According to DFT-PBE, the (100) surface of ScPO4 [I-4] (11.4 Å film) has a surface formation energy of 0.84 J/m^2.
According to optB88-vdW, the FeMnNi2(110) surface [#47] (8.3 Å thick layer) (remark: doubtful: it includes the strain energy of another functional's geometry) has a surface formation energy of 2.32 J/m^2.